First-principles data

C32H20Co2N2O8 [C2/m] by r2SCAN + spin-orbit coupling → magnitude of the valence-band spin splitting 0.00 meV, α (VB spin splitting) 0.00 eV Å, energy separation of the spin-split conduction bands 0.00 meV, SOC-induced spin-splitting parameter α (conduction band) 0.00 eV Å
cubic Zr-Mn-Ru-Rh compound ZrMnRuRh [F-43m, No. 216] by r²SCAN → imaginary dielectric function ε2 (interband only) at 3 eV 20, imaginary dielectric function ε2 (interband only) at 5 eV 12
TlAg2IrCl6 [R-3] by r2SCAN+rVV10 shifted to the HSE06 gap → optical absorption edge at 1 μm⁻¹ (direct transitions only) 3.52 eV, computed absorption onset energy minus bandgap 0.34 eV, optical absorption edge at 10 μm⁻¹ (direct transitions only) 4.80 eV, α_dir(589 nm) 0.00 per μm, theoretical maximum power conversion efficiency of a 0.5 μm thick solar cell from direct absorption 1.3 %
Y4Rh3Zn [Pmmm] by r²SCAN → Re εr at 633 nm wavelength -6.5, imaginary permittivity ε″ at 633 nm 11
monoclinic Ni-Rh-Sn compound NiRh2Sn4 [C2/m, No. 12] by r²SCAN → nearest-neighbour Ni–Sn distance 2.62 Å, nearest-neighbour Rh–Sn distance 2.63 Å
monoclinic UCsP3O11 [P2_1/c, No. 14] by r²SCAN → average Bader volume of Cs 37.1 Å^3, average Bader volume of U 14.4 Å^3, average Bader volume of P 2.9 Å^3, average Bader volume of O 16.8 Å^3
monoclinic KYCrCl6 (potassium yttrium chromium chloride) [C2/c, No. 15] by r2SCAN+U+rVV10 → Cr magnetic moment 3.46 Bohr magnetons
tetragonal PtCs2I4Br2 [I4/mmm, No. 139] by r2SCAN+rVV10 → ΔE(VB1–VB2) 0.41 eV
hexagonal La2Au6Ge3 (lanthanum gold germanide) [P-62m, No. 189] by r²SCAN → nearest-neighbour Au–Ge distance 2.51 Å, nearest-neighbour La–Au distance 3.20 Å
orthorhombic K5ThF9 (potassium thorium fluoride) [Cmc2_1, No. 36] by r²SCAN → E_form -3.50 eV per atom
orthorhombic Sc-Zr-Rh compound ScZr2Rh [Immm, No. 71] by r²SCAN → Vzz(Sc) 1.79 ×10²¹ V/m², asymmetry parameter η of the Sc EFG tensor 0.51, absolute value of eQV_zz/h at the scandium nucleus 9.53 MHz, position of the highest-frequency peak in the scandium NQR spectrum 1.99 MHz, Vzz(Zr) 8.66 ×10²¹ V/m², asymmetry parameter η of the Zr EFG tensor 0.36
Mg2IrCu [Fm-3m] by r²SCAN → ⟨q_Bader⟩(Mg) 1.59 e, ⟨q_Bader⟩(Ir) -2.51 e, ⟨q_Bader⟩(Cu) -0.68 e